optB88-vdW//rev-vdW-DF2 run on dissociation of adsorbed N2H4 into 2 adsorbed NH2 on Ir(211) at a Cp precoverage of 1.6 nm⁻², periodic surface cell of 1.82 square nanometres (remark: the same calculation in rev-vdW-DF2 missed its lab check on clean surfaces' barriers; any barrier to entering the layer is left out) finished: transition-state energy relative to the gas-phase reactant = -1.41 eV
RPBE//rev-vdW-DF2 run on reaction Al(CH3CH(CH2)CH3)3* → Al(CH3CH(CH2)CH3)2* + CH3CH(CH2)CH3* on Al/Ni-terminated NiAl(110) precovered with 1.8 dmap per nm², 1.64 nm² cell, dmap: 1-dimethylamino-2-propoxide (remark: the layer rearranges into a higher form than its reference, and a lower one may exist; the search may have missed a lower arrangement of the layer; any barrier to entering the layer is left out) finished: transition-state energy relative to the gas-phase reactant = 2.85 eV
rev-vdW-DF2 run on reaction RhCl3* → RhCl2* + Cl* on Si-terminated MnP-type RhSi(011) (axes b < a < c) precovered with 7.6 Cl per nm², periodic surface cell of 1.58 square nanometres (remark: this method missed its lab check on clean surfaces' barriers; the layer rearranges into a higher form than its reference, and a lower one may exist; any barrier to entering the layer is left out) finished: transition-state energy relative to the gas-phase reactant = -2.51 eV
rev-vdW-DF2 run on the reaction MoOCl3* → MoCl3* + O* on Si-terminated Mo5Si3(110) (remark: this method missed its lab check; the barrier may be far too high, as the path may not begin at the reactant's lowest pose) finished: transition-state energy relative to the gas-phase reactant = -2.73 eV
RPBE//rev-vdW-DF2 run on the reaction cyclo[CH2CH2CH2CH2CH2]* → cyclo[CH2CH2CH2CH2CH]* + H* on Rh(100) finished: transition-state energy relative to the gas-phase reactant = 0.98 eV
optB88-vdW//rev-vdW-DF2 run on reaction HCOOH* → HCO* + OH* on Ru(10-15) precovered with 2.4 Me-amd per nm², 1.69 nm² cell, Me-amd: N,N'-dimethylacetamidinate (remark: the same calculation in rev-vdW-DF2 missed its lab check on clean surfaces' barriers; any barrier to entering the layer is left out) finished: transition-state energy relative to the gas-phase reactant = -0.66 eV
RPBE//rev-vdW-DF2 run on the reaction Ni(CO)4* → Ni(CO)3* + CO* on Ni-terminated δ-Ni2Si(100) (axes b < a < c) precovered with 4.8 I per nm², 1.05 nm² cell (remark: the saddle has no imaginary mode on a rigid slab; the layer rearranges into a higher form than its reference, and a lower one may exist) finished: transition-state energy relative to the gas-phase reactant = 0.35 eV
optB88-vdW//rev-vdW-DF2 run on Si3H8* → SiH3SiH2SiH2* + H* on the Si-terminated NiSi2(111) surface with 7.8 CO/nm² preadsorbed, periodic surface cell of 1.15 square nanometres (remark: the same calculation in rev-vdW-DF2 missed its lab check on clean surfaces' barriers; the layer has a lower arrangement that the search missed; the surface itself rearranges; counts from the reactant's rearranged layer; the top may be too high, as its layer is in a higher form than the reactant's; the layer is metastable; any barrier to entering the layer is left out) finished: transition-state energy relative to the gas-phase reactant = -0.03 eV
rev-vdW-DF2 run on reaction Ru(dmbd)(CO)3* → Ru(CO)3* + dmbd* on Al-terminated RuAl(100) precovered with 1.9 CH3CH(CH2)CH3 per nm², 1.61 nm² cell, dmbd: 2,3-dimethylbutadiene (remark: this method missed its lab check on clean surfaces' barriers; any barrier to entering the layer is left out; DFT didn't follow the whole path) finished: transition-state energy relative to the gas-phase reactant = -1.03 eV
RPBE//rev-vdW-DF2 run on reaction MoCp2Cl2* → Mo(cyclo[CCHCHCHCH])CpCl2* + H* on Mo(110) precovered with 9.1 NH per nm², periodic surface cell of 1.75 square nanometres (remark: the layer has a lower arrangement that the search missed; the layer rearranges into a higher form than its reference, and a lower one may exist; the barrier may be too low, as DFT didn't follow the whole path; any barrier to entering the layer is left out) finished: transition-state energy relative to the gas-phase reactant = 1.98 eV
optB88-vdW//rev-vdW-DF2 run on reaction Sc(Me-amd)Cp2* → Sc(CH3NC(CH3)NCH2)Cp2* + H* on Al/Sc-terminated Al3Sc(111) precovered with 2.0 (Cp) per nm², 2.03 nm² cell, Me-amd: N,N'-dimethylacetamidinate (remark: the same calculation in rev-vdW-DF2 missed its lab check on clean surfaces' barriers; any barrier to entering the layer is left out) finished: transition-state energy relative to the gas-phase reactant = -0.17 eV
RPBE//rev-vdW-DF2 run on the reaction Si2Cl6* → 2 SiCl3* on Co/Si-terminated CoSi(100) precovered with 1.9 (Cp) per nm², 1.56 nm² cell (remark: the barrier may be far too high, as the path may not begin at the reactant's lowest pose) finished: transition-state energy relative to the gas-phase reactant = 2.22 eV